DFT results

Task: estimate the DFT (PBE) result for Al2Ga2PAs2Sb (Cm) (2 + 2 superlattice).
Answer: bulk modulus 61 GPa

Task: estimate the r2SCAN meta-GGA result for Zr2TaNbN4 (P21/m) (2 + 2 superlattice).
Answer: volume 11.3 Å³ per atom

Q: What does r2SCAN meta-GGA give for Br₂ClCsSn (P4/mmm)?
A: The electron effective mass is 0.13 electron masses.

Q: What does MS2 give for a two-dimensional crystal of CoTe₂ (bilayer, 0° twist, Te over deeper-lying Te)?
A: The density of states within about 0.2 eV of the Fermi level is 0.417 states/eV per atom.

Task: estimate the PBE+D3(BJ) result for ordered CdS₀.₇₅Se₀.₂₅ (Amm2).
Answer: calculated band gap 0.80 eV

Q: What does r²SCAN+rVV10 give for a two-dimensional crystal of Bi₂PbTe₄ (bilayer, 0° twist, Te atop Te)?
A: The electron affinity is 4.33 eV.

Q: What does PET-MAD-S 1.6 (machine-learned potential) give for CNNbTa (P3) ((2,2) superlattice)?
A: The shear modulus (Hill average) is 158.6 GPa and the Young's modulus (Hill average) is 397.3 GPa.

Q: What does DFT (PBE) give for N₃Nb₂Ta (Cm)?
A: The volume is 10.9 Å³ per atom.

Task: estimate the DFT-LDA result for S₂SnTe₂Ti (P3m1).
Answer: density of states within about 0.4 eV of the Fermi level 0.470 states/eV per atom

Task: estimate the r²SCAN+D3(BJ) result for a two-dimensional crystal of Al₂CuS₄ (bilayer, 180° twist, S on top of S) (remark: doubtful).
Answer: work function 6.85 eV

Q: What does DFT (PBEsol) give for CoCu (P4/nmm) ((2,2) superlattice)?
A: The magnetic moment is 0.81 μB per atom.

Q: What does MS2 give for Ge₂Si₂TaZr (C2) ((1,1) superlattice)?
A: The calculated band gap is 0.00 eV.